1. SnSiSe4 [P-42c]: r²SCAN+rVV10 nearest neighbours (Si–Se) 2.28 Å, nearest neighbours (Sn–Se) 2.56 Å
2. Y5S4 [R-3m]: DFT (r2SCAN) interband ε2 (0.5 eV) 87, interband ε2 (0.75 eV) 55, interband ε2 (1 eV) 26, interband ε2 (1.25 eV) 17, interband ε2 (1.5 eV) 10, interband ε2 (2 eV) 4.5
3. La3Ge2S8Cl [C2/c]: DFT (r2SCAN) electrons per atom (filled shells, S 3p) 4.6, band centre from the valence band top (filled shells, S 3p) -1.96 eV, electrons per atom (filled shells, Cl 3p) 5.5, band centre from the valence band top (filled shells, Cl 3p) -2.00 eV
4. LiCaUF8 [I-4]: r²SCAN+U electrons per atom (filled shells, U 6d) 1.3, band centre from the valence band top (filled shells, U 6d) -4.65 eV, electrons per atom (filled shells, U 5f) 2.2, band centre from the valence band top (filled shells, U 5f) -2.26 eV, electrons per atom (filled shells, F 2p) 5.5, band centre from the valence band top (filled shells, F 2p) -3.32 eV